| formula | space group | case | theory | remark | result |
|---|---|---|---|---|---|
| Ba2TaO5 | Pnma | - | r2SCAN meta-GGA | - | magnetic moment 0.0 μB per atom |
| AlSi5B23(1-10) slab | No. 1 | - | r2SCAN+rVV10 | - | E_surf 2.0 J/m² |
| InTiF4 | No. 14 | - | r2SCAN+U | - | mass per unit volume 3.91 g/cm³; signed distance to the hull of all other phases (positive above) 62 meV/atom |
| Heusler Cu2ZrAl | - | - | r2SCAN meta-GGA | - | shear modulus G 55.3 GPa; E 147 GPa |
| iron(III) tantalate | No. 88 | - | HSE06 hybrid DFT | - | calculated energy band gap 3.3 eV |
| Fe3Si5 | No. 118 | - | r2SCAN meta-GGA | - | volume 12 A^3/atom |
| Hf2Co2H | No. 64 | - | GGA-PBEsol | the magnetic order is undecided | magnetic moment 0.0 μB per atom |
| Mn2Au | No. 139 | - | OFR2 | - | mass per unit volume 11.58 g/cm³; N(E_F) 0.30 per eV per atom |
| Th4AuBi2As(113) slab | No. 123 | - | r2SCAN+rVV10 | - | E_vac − E_F 3.6 eV |
| NiCoO3 | R3 | - | r2SCANh | - | magnetic moment 0.2 μB per atom |
| BiAlRuTe5 | No. 31 | - | PET-MAD, harmonic, on a structure that the potential relaxed and DFT didn't | - | lowest Γ-point optical phonon frequency from a machine-learned potential (negative if imaginary) 4 cm^-1; highest Γ-point phonon frequency without LO-TO splitting (machine-learning potential) 390 cm^-1; lowest cell-doubling zone-boundary phonon frequency (MLIP, imaginary modes shown as negative) 2 cm^-1; most negative phonon frequency (MLIP, 0 if no imaginary modes) 0 cm^-1; phonon ω_max (MLIP) 391 cm^-1; average vibrational frequency calculated with a machine-learned force field 135 cm^-1 |
| VMn4B3 | No. 140 | double counting: fixed, bands: r2scan, kelvin: 600 | r2SCAN+DMFT at 600 K with a fixed double counting, paramagnetic | - | E_g (DMFT, paramagnetic) 0.0 eV; largest PM-state long-lived site magnetic moment along one axis calculated with DMFT 0.70 μB; largest single-axis instantaneous local moment from dynamical mean-field theory 2.04 μB |
| CaPt3P2F2 | No. 12 | - | r2SCAN meta-GGA | - | volume 16 A^3/atom |
| Na4Li7Cu3SnTe9 | No. 20 | - | HSEsol | - | calculated energy band gap 0.8 eV |
| Nb4V3Mn11(10-14) slab | No. 164 | - | r2SCAN meta-GGA | - | E_surf 2.2 J/m² |
| CaTi2Te5 | No. 8 | - | r2SCAN meta-GGA | - | enthalpy of formation -1.1 eV atom⁻¹ |
| Mg3FeInN4 | No. 7 | - | r2SCAN meta-GGA | - | enthalpy of formation -0.6 eV atom⁻¹ |
| Ag2TeO2 | No. 166 | - | r2SCAN+rVV10 | - | mass per unit volume 6.51 g/cm³; signed distance to the hull of all other phases (positive above) 152 meV/atom; cohesive energy per atom 3.43 eV atom⁻¹ |
| Sr5O3 | P4/nmm | - | r2SCAN meta-GGA | - | mass per unit volume 3.58 g/cm³; cohesive energy per atom 4.31 eV atom⁻¹; N(E_F) 0.444 per eV per atom |
| YZn4Ge2 | No. 194 | - | r2SCAN meta-GGA | - | volume 20 A^3/atom |
| HfSnMoTe6 | No. 1 | - | r2SCAN+rVV10 | - | volume 29 A^3/atom |
| ZnSc2TeO6 | No. 62 | no spin | r2SCAN+rVV10 | - | calculated smallest valence-to-conduction band separation at the same k-point 3.02 eV |
| Ti3PtP2 | No. 63 | - | r2SCAN+rVV10 | - | volume 16 A^3/atom |
| SrNbVO6 | No. 33 | - | r2SCAN meta-GGA | - | volume 13 A^3/atom |